Crystal	Symmetry	Case	Method	Remark	Formation energy per atom [eV/atom]
CoCu	P4/mmm	1 + 1 superlattice	GGA-PBE	-	0.2
Al2CO	R3m	-	r²SCAN	doubtful: it includes the strain energy of another functional's geometry	-1.3
Cd4SSe2Te	Pmmm	-	r²SCAN	-	-0.6
HfTiMo₂CN₃	P3m1	superlattice with 2/2 periodicity	GGA-PBE	-	-0.7